TlGaS3 [Cmc21] by r²SCAN+rVV10 -> avg. intralayer electron eff. mass 0.22 m_e